DFT results

harmonic transition-state theory on optB88-vdW//rev-vdW-DF2 run on the reaction Mo(CO)6* + O* → Mo(CO)5* + CO2* on Mo(111) (remark: the same calculation in rev-vdW-DF2 missed its lab check on barriers) finished: 300 °C reverse rate constant per site at unit coverages, log10(k/s⁻¹) = -1.3